crystal; symmetry; system; theory; remark; result
interstitial N2 molecule in amorphous In-Ga-Zn oxide (In:Ga:Zn = 4:2:3); -; at a site beside a void where it rests at charge 0 as an N2 molecule, with N bonded to Zn at 2.42 Å, and N bonded to Zn at 2.27 Å, Fermi level at the conduction band minimum, against N2 gas; HSE06 (relaxed in HSE06); "a learned potential made the glass; not checked against measurements; without dispersion; one site in one model"; formation energy (charge 0) 1.69 eV
aqueous reaction of [TiO(OH)3]⁻ with H2O to give [TiO(OH)4]²⁻ and H⁺; -; -; PBE0-D3(BJ)/SMD//B3LYP-D4 with 12 explicit outer waters; "the same calculation in ωB97M-V/SMD missed its lab check; the method's mean absolute error on like measurements is 2.2 log units"; pKa at 25 °C 10.7
wurtzite gallium nitride; P63mc, hexagonal; magnesium atom occupying a gallium lattice site, charge 0, spin 1/2, about C1 symmetry, nucleus: Ga with 4 N at 1.94 to 1.95 Å, 4.85 Å from the atom with the most spin; HSE06; "may not be the lowest state of this charge; the cell is far too small for this state"; "quadrupole coupling eQVzz/h of ⁶⁹Ga 2.37 MHz; field-gradient asymmetry η 0.64; net spin on the atom (in its Voronoi cell) -0.001 electrons; net s spin on the atom (in its PAW sphere) -0.001 electrons; net p spin on the atom (in its PAW sphere) -0.001 electrons; net d spin on the atom (in its PAW sphere) 0.002 electrons"
polar orthorhombic (Pca21) ZrO2 with Sr on 3.12% of the cation sites and compensating vacancies on 1.56% of the O sites; -; (111) film at 0% biaxial strain, one quasi-random Zr31SrO63 cell; r²SCAN+rVV10; -; "mean Born effective charge of Sr 2.65 e; mean Born effective charge of Zr 5.35 e; mean Born effective charge of O -2.67 e"
substitutional Pt on one Si site 0.5 Å below the Si-terminated (112) surface of tetragonal MoSi2; -; -; RPBE on rescaled rev-vdW-DF2 geometries; the same calculation in rev-vdW-DF2 missed its lab check on pure metals; "substitution energy (Pt taken from solid Pt, Si returned to solid Si) -0.40 eV; segregation energy (from the like site 4.4 Å deep, negative if this site is favored) -2.51 eV"
clean Ru(0001); -; "HfCl4 adsorbed on a full inhibitor layer of 2,2,6,6-tetramethyl-3,5-heptanedione (enol) (bound by Hthd → C11H19O2* + ½ H2; 1.9 per nm²), slab cell with a surface area of 1.57 nm²"; optB88-vdW//r²SCAN+rVV10; not checked against measurements; molecular adsorption energy (negative if bound) -0.63 eV
conversion of [SiO2(OH)2]²⁻ and C4H6O5 to [Si(C4H3O5)(OH)3]²⁻ and H2O in the aqueous phase; -; ligand, in any protonation state: L-malate; PBE0-D3(BJ)/SMD//B3LYP-D4 with no outer waters; not checked against measurements, and ωB97M-V/SMD's mean absolute error on binding constants is 8.1 log units; log10 of the equilibrium constant at 25 °C 25.5
clean Mo(110); -; "reaction MoOCl4 → MoCl4* + O* at a full inhibitor layer of acetylacetone (enol) (bound by Hacac → C5H7O2* + ½ H2; 3.3 per nm²), slab cell with a surface area of 1.54 nm²"; r²SCAN+rVV10; "not checked against measurements; other bonds change too; the inhibitors move aside, over an unknown barrier"; reaction energy (from the separated reactants to the adsorbed products) -1.61 eV